First-principles data

Calculations on an O_N center in beta-Si3N4 (N(2c) site on the C_3 axis, defect charge +1) with PBEsol yield an on-site force constant of O along the softest direction of 9.0 eV/Å², an on-site force constant of O along the intermediate principal axis of 20.9 eV/Å² and an on-site force constant of O along the stiffest direction of 20.9 eV/Å².